First-principles data

When SnSb2As (space group Pmm2) is calculated with r2SCAN meta-GGA, the unit cell dimension a is 4.152 angstrom, the b-axis lattice constant is 5.954 angstrom, the unit cell dimension c is 4.535 angstrom, the crystal density is 6.476 g/cm3, the ⟨d_NN⟩ is 2.825 angstrom and the average nearest-neighbor distance around Sb (CN = 6) is 3.061 angstrom.
When Ag2In (space group Cmcm) (biaxially strained by -0.75% in the (001) plane) is calculated with DFT (PBEsol) (remark: doubtful: the k-mesh, or the interpolation on it, may be too coarse), the wavenumber of the lowest-lying optical phonon at the Brillouin zone centre (negative if imaginary) is 63.88 1/cm.